DFT results

1. Al1 Mo1 V4 (P4/mmm, #123): r2SCAN meta-GGA lattice constant a 3.076 Å, c 8.812 Å, mass per unit volume 6.506 g/cc, mean nearest-neighbour (NN) spacing 2.588 Å, shortest Al–neighbor distance in the first coordination shell 2.666 Å, distance from Al to its farthest first-shell neighbor 3.076 Å
2. Sc3In3Al2N8 (P2/m): r2SCAN+D3(BJ) average electron effective mass 0.86 m_e